DFT results

non-crystalline In-Ga oxide of metal composition In:Ga = 1:5, O atom (bonded to 3 Ga; 3.80 Å from the defect) at interstitial H (charge +1; as a hydroxyl; nearest metals Ga at 2.4 Å, Ga at 2.6 Å, In at 2.7 Å, Ga at 2.9 Å and Ga at 3.6 Å)
functional: HSE06 on r²SCAN geometries
remark: such values missed their lab check; a learned potential made the glass
NQCC C_Q for ¹⁷O: 5.03 MHz

thermal ALD of Ir on Ir(111) using IrCl₃ and Si₂H₆, doses: 10 Pa for 2 s then 100 Pa for 10 s, with 5 s purges
functional: a mean-field microkinetic model on RPBE//rev-vdW-DF2 (worse than guessing on published processes)
remark: this model missed its lab check; some by-products' volatility is assumed; unlimited, CVD-like growth from an endless supply of gas
net Ir gain per ALD cycle at a substrate temperature of 300 °C: 20 atoms/nm²
net Ir gain per ALD cycle at a substrate temperature of 400 °C: 960 atoms/nm²

the gas-phase dissociation InMe(OMe)2 → In(OMe)2 + CH3
functional: PBE0-D3(BJ)//ωB97X-D3(BJ)
remark: not checked against measurements
bond dissociation energy at 0 K: 2.48 eV

gas-phase ion-pair formation e⁻ + AlH(NMe2)2 → Al(NMe2)2⁺ + H⁻ + e⁻
functional: r²SCAN-D4//ωB97X-D3(BJ)
remark: not checked against measurements
thermodynamic threshold (T = 0 K): 9.26 eV

•N=Si2 center near the Si₃N₄ interface with polar GaN surfaces, 2.4 Å into the amorphous Si3N4 from interface 2, the N face, (000-1), of GaN against Si3N4, total charge 0, reaction: N-H + H′2 → N-H′ + HH′
functional: r²SCAN
remark: one path at one site in one model; an end point may not be fully relaxed; the path dips below its start; not checked against measurements
ΔE_rxn: 0.00 eV

gas-phase reaction TiCl3(Me-amd) → TiCl3 + Me-amd, Me-amd: N,N'-dimethylacetamidinato
functional: a collision-limit estimate on ωB97M-V//PBE0-D3(BJ)
remark: not checked against measurements; unsure, as CCSD(T) disagrees
common logarithm of an upper bound on the high-pressure-limit rate constant in s⁻¹ at 200 °C: -16.5
common logarithm of an upper bound on the high-pressure-limit rate constant in s⁻¹ at 300 °C: -10.3
common logarithm of an upper bound on the high-pressure-limit rate constant in s⁻¹ at 400 °C: -6.0

Si (No. 227), Si vacancy at the undissociated screw dislocation, Burgers vector 1/2⟨110⟩, line along ⟨110⟩, core structure: glide set, reconstructed with a double period, one defect per 15.4 Å of line
functional: HSE06 on r²SCAN geometries
remark: the same calculation in r2SCAN missed its lab check; the clean core has a lower form
dislocation binding energy of the defect with charge 0, positive if attractive: 2.60 eV

the gas-phase reaction HfCp2Cl2 + B(OH)(OSiH3)2 → Hf(OB(OSiH3)2)CpCl2 + CpH, second reactant: a molecular model of boron's hydroxyl; surface modeled: silica
functional: PBE0-D3(BJ)//ωB97X-D3(BJ)
remark: not checked against measurements
ΔHr(T = 298 K): 0.2 kJ mol⁻¹

amorphous In-Ga-Zn-O (In:Ga:Zn = 4:2:3), H atom (of a hydroxyl; nearest O at 0.993 and 1.68 Å; its O has Zn at 2.02 Å (which has 4 O), Zn at 2.05 Å (4 O), In at 2.30 Å (6 O)) at interstitial H (charge +1; as a hydroxyl; nearest metals Zn at 2.3 Å, Zn at 2.4 Å, In at 2.7 Å, In at 2.8 Å and Ga at 2.9 Å)
functional: r²SCAN
remark: such values missed their lab check, which had only other elements; a learned potential made the glass; the structure isn't a minimum in HSE06; includes a lasting rearrangement of the glass
²H quadrupole coupling constant C_Q: 0.209 MHz
quadrupolar asymmetry: 0.05

a-Al₂O₃ (7.2 OH/nm²), surface Al atom (bonded to 5 O, and to N of the adsorbate; 1.8 Å below the adsorbate-free surface's top heavy atom) beside intact adsorbed HNEt2, coverage 0.90 × 10¹⁴ cm⁻²
functional: r²SCAN ΔSCF on r²SCAN+rVV10 geometries
remark: one small patch, and a learned potential made the glass; the surface is metastable, as it has a lower form
Al 2p3/2 binding energy shift relative to the substrate peak: 0.59 eV
initial-state part of BE(Al 2p3/2) − BE(substrate Al 2p3/2): 0.55 eV
final-state term of ΔEB(Al 2p3/2) relative to the substrate peak: 0.04 eV

amorphous In-Zn oxide (In:Zn = 2:1), O atom (bonded to 4 In at 2.14 to 2.28 Å) (the 3rd highest in coupling of 3 such), defect-free, quenched sample 1
functional: r²SCAN with semicore states
remark: such values missed their lab check; a learned potential made the glass
NQCC C_Q for ¹⁷O: -1.92 MHz

low quartz (SiO₂), hydrogen in an interstitial position adjacent to a native oxygen interstitial, spin-polarized, total moment 1 μB at charge state 0 and 0 μB at charge state -1, not the lowest-energy structure but a metastable one at charge state 0
functional: HISS
remark: this method missed its lab check
transition level ε(0/-1) measured from the VBM: 3.41 eV
transition level ε(0/-1) measured down from the CBM: 5.56 eV

t-phase Hf₀.₅Zr₀.₅O₂ (P42/nmc) with 6.25% Ga (cation-site basis) and 1.56% compensating O vacancies (O-site basis), fully relaxed, single Hf₁₅Zr₁₅Ga₂O₆₃ SQS
functional: r²SCAN
remark: not checked against measurements; the tetragonal cell has distorted in this method
calculated band gap (counting any defect levels): 4.65 eV

HfZrO4 (Pc), Co on Hf's site, net spin 2 μB at charge +1 and 3 μB at charge 0, in a metastable form at charge 0
functional: r²SCAN
remark: the same atoms are lower as another defect; a lower electronic state was found; the host also self-traps holes; from an extrapolated curve; such barriers missed their lab check, and real ones can be far lower
classical h⁺ capture barrier (CCD curve crossing, q_initial = 0): 0.05 eV
Marcus-theory energy barrier to hole capture, initial charge 0: 0.05 eV

the gas-phase dissociation GeMe3(NEt2)⁺ → GeMe2(NEt2) + CH3⁺
functional: ωB97M-V//ωB97X-D3(BJ)
remark: not checked against measurements
dissociation energy at 0 K: 5.95 eV

hydrogen-covered 4H-SiC(0001), reaction NH3(g) + H* → NH2* + H2(g) (exchange with a surface group; the two bonds swap partners) at a surface Si atom, in-plane supercell area 0.98 nm²
functional: ωB97M-V//r²SCAN+rVV10 with a CCSD(T) cluster correction
remark: not checked against measurements
precursor-state adsorption energy before reaction (negative = bound): -0.11 eV
reaction energy with both reactants and products at infinite separation: -0.52 eV
product-complex energy relative to the separated reactants (products adsorbed, not yet desorbed): -0.58 eV
desorption energy of the gaseous product: 0.05 eV

B4 ZnO, arsenic dopant on an oxygen site, uncharged, spin magnetic moment 1 μB
functional: HSE
As self-force constant along the softest principal axis: 9.0 eV/Å²
middle eigenvalue of the on-site force-constant matrix of As: 11.9 eV/Å²
largest eigenvalue of the on-site force-constant matrix of As: 13.5 eV/Å²

o-HfO₂ (No. 29), nitrogen dopant on an oxygen site adjacent to a missing oxygen atom, minimum-energy configuration at every charge state
functional: r²SCAN
remark: not checked against measurements
trace of the relaxation volume tensor for q = -1, EF at the VBM: 0.5 Å^3
trace of the relaxation volume tensor for q = -1, EF at the CBM: -1.3 Å^3
dE_f/dε_∥ ((001) biaxial strain, tension positive, charge state -1, EF = E_VBM): -36 meV/%
strain sensitivity of the charged-state formation energy at the VBM, q = -1, uniaxial tensile stress along [100], signed per unit tensile strain: 13 meV/%

gas-phase reaction ReCp(CO)2(thf) → ReCp(CO)(thf) + CO, thf: tetrahydrofuran
functional: a collision-limit estimate on r²SCAN-D4//PBE0-D3(BJ)
remark: not checked against measurements
common logarithm of an upper bound on the high-pressure-limit rate constant in s⁻¹ at 200 °C: -12.9
common logarithm of an upper bound on the high-pressure-limit rate constant in s⁻¹ at 300 °C: -7.5
common logarithm of an upper bound on the high-pressure-limit rate constant in s⁻¹ at 400 °C: -3.7

bare Cu(111) slab, HfI4 adsorbed on a full inhibitor layer of acetic acid (bound by AcOH → C2H3O2* + ½ H2; 6.7 per nm²), in-plane cell area 1.48 nm²
functional: r²SCAN+rVV10
remark: not checked against measurements
E_ads of the molecule (negative = bound): -0.45 eV

gas-phase dissociation PH2(NMe2)⁺ → PH2⁺ + NMe2
functional: ωB97M-V//ωB97X-D3(BJ)
remark: not checked against measurements
dissociation energy at 0 K: 4.67 eV

rutile TiO2 with 2 Sn for Ti in 8 formula units, one quasi-random cell, stress-free, space group P1, the ideal rutile cell's axes a ≤ b, single domain at 0 K and fixed strain
functional: r²SCAN+rVV10 with PBEsol's Born charges and ε∞
remark: this method missed its lab check; functionals disagree on how polar it is; seems to include a switch that may be irreversible; the cell is polar, so this may be a frozen ferroelectric's response; undoped rutile TiO2 comes out much too soft
b-axis large-signal dielectric constant κ for a ±1 MV/cm field swing: 223
induced dipole moment per unit volume along b at 1 MV/cm (dielectrically stiffer sense): 9.10 μC cm⁻²
energy storage density at 1 MV/cm along b, in the stiffer direction: 3.94 J/cm³
induced polarization along b at 1 MV/cm for the field polarity with the larger response: 30.15 μC cm⁻²
energy stored per unit volume in a 1 MV/cm field along the softer of the ±b directions: 3.92 J/cm³

isolated neutral Kr–Ba diatomic system, lowest-energy state found, with respect to the isolated atoms
functional: scalar-relativistic r²SCAN
remark: not checked against measurements
V(r = 2.4 Å): 2.558 eV
V(r = 2.6 Å): 1.304 eV
V(r = 2.8 Å): 0.678 eV
V(r = 3 Å): 0.376 eV
V(r = 3.25 Å): 0.209 eV
V(r = 3.5 Å): 0.138 eV

InGaZnO₄ (No. 10), missing oxygen atom, ordered-cation cell, O site, neighbours 1 Ga + 3 In, d_avg = 2.15 Å, M = 0 μB (q = +2), M = 1 μB (q = +1), metastable at q = +1
functional: r²SCAN
remark: one charge is never the lowest (negative U); one charge would lose its carrier to a band; from an extrapolated curve; such barriers missed their lab check, and real ones can be far lower
classical e⁻ capture barrier (CCD curve crossing, q_initial = +2): 0.17 eV
Marcus activation energy for electron capture by the defect in charge state +2: 0.18 eV
Marcus-theory energy barrier to hole capture, initial charge +1: 0.44 eV

O on N's site in a stack of amorphous ZrO₂ between TiN(001) electrodes with 5.2 more O per nm², 4.3 angstrom beneath interface no. 1 within the electrode, bonding partners 6 Ti, 8.6×10¹³ per square centimetre
functional: HSE
remark: one site in one model; only its sign was checked against measurements
electron barrier shift (positive for an increase in effective work function): 0.00 eV

Ni3Sn-type MoRh₃, at the r2SCAN equilibrium geometry
functional: r²SCAN
average carrier speed at the Fermi level: 4.38 ×10⁵ m/s

amorphous In-Ga-Zn-O (In:Ga:Zn = 2:1:2), metal with a share of the trapped electrons at an O vacancy (charge 0)
functional: HSE06 on r²SCAN geometries
remark: such values missed their lab check; a learned potential made the glass; some sites may ionize in a larger cell
magnitude of the ⁶⁷Zn quadrupole coupling constant C_Q, averaged over 7 sites where the metal is Zn: 23.3 MHz
7-site minimum of the magnitude of C_Q = eQV_zz/h for Zn-67 where the atom in question is Zn: 15.2 MHz
largest absolute ⁶⁷Zn quadrupole coupling constant C_Q among 7 sites occupied by Zn: 37.0 MHz
1σ spread in the magnitude of C_Q(⁶⁷Zn) across 7 Zn sites: 7.3 MHz
absolute ⁷¹Ga C_Q (mean of 11 sites where that metal is Ga): 19.8 MHz
lower end of the range of unsigned ⁷¹Ga quadrupole couplings C_Q at 11 such gallium sites: 12.1 MHz

amorphous In-Ga-Zn-O (In:Ga:Zn = 3:1:2), O atom (bonded to 1 In and 3 Zn; 2.84 Å from the defect) at an O vacancy holding one H (charge +1; as H on metal; the missing O was bonded to 1 In, 1 Ga and 2 Zn; nearest metals Ga at 1.7 Å, In at 2.2 Å, Zn at 2.9 Å, Zn at 3.0 Å and Zn at 3.0 Å)
functional: r²SCAN
remark: not checked against measurements; a learned potential made the glass; includes a lasting rearrangement of the glass; without the cell's charged background, about 0.2 eV higher per unit of positive charge; with the core hole its sign may differ
O 1s binding energy shift without final-state effects, relative to the O average in the defect-free film: 0.56 eV
initial-state O 1s core-level binding energy shift relative to the same atom in the defect-free structure: 0.26 eV

β-Si₃N₄(0001) surface with 6.0 NH₂ and 6.0 NH groups per nm², Hf atom (bonded to 4 Cl, and to N of the surface) of intact adsorbed HfCl4, coverage 0.67 × 10¹⁴ cm⁻²
functional: r²SCAN ΔSCF on r²SCAN+rVV10 geometries
remark: not checked against measurements; less sure for a transition metal in a compound
initial-state contribution to the Hf 4f7/2 core-level shift relative to Hf bonded to 4 Cl in gas-phase HfCl₄: -1.47 eV

CHCCCH adspecies on the Si-terminated (011) surface of IrSi (cell axes b < a < c)
functional: rev-vdW-DF2
remark: this method missed its lab check
adsorption energy E_ads (negative = bound): -3.05 eV
E_form using CH₄ gas and H₂ gas as references: 5.80 eV

gas-phase reaction Al(N(CH3)2)Cl2 → Al(CH3NCH2)Cl2 + H
functional: optB88-vdW//PBE0-D3(BJ)
remark: not checked against measurements
ΔHr(T = 298 K): 372.4 kJ mol⁻¹

wurtzite GaN with Sc on 58.3% of the cation sites, stress-free, one quasi-random Sc28Ga20N48 cell
functional: r²SCAN
remark: not checked against measurements
static relative permittivity εr normal to c at constant strain: 11.46
static k value along c at fixed strain: 18.82